DFT results

Crystal; System; Theory; Result
singly charged C2H5N4 cation in the aqueous phase; "singlet, protonated at ring N ×2; ligand, in any protonation state: 3-amino-1,2,4-triazole"; B3LYP-D4/C-PCM with no outer waters; "N-H bond length of the most positive H 1.021 Å; zero-point energy 232.9 kJ/mol"
N2H4 in water; "singlet; ligand, in any protonation state: hydrazine"; B3LYP-D4/C-PCM with no outer waters; "N-H bond length of the most positive H 1.021 Å; zero-point energy 139.0 kJ/mol"
water-solvated [Cu(C3H4N2)(OH)] complex; "linear, singlet, ligand bound by 1 ring N, protonated at ring N; ligand, in any protonation state: imidazole"; B3LYP-D4/C-PCM with no outer waters; "N-H bond length of the most positive H 1.019 Å; zero-point energy 224.3 kJ/mol; coordination number of Cu 2"